DFT results

compound	system	theory	remark	equivalent sphere diameter below which it is more stable than the α (corundum, R-3c) phase (at that phase's density) [nm]
Wulff-shaped particle of θ (C2/m) Al2O3	Δμ_H2O = -1.5 eV (vs. the gas-phase H2O molecule, 0 K), using only bulk and surface energies	r2SCAN+rVV10	this method missed its lab check	3.5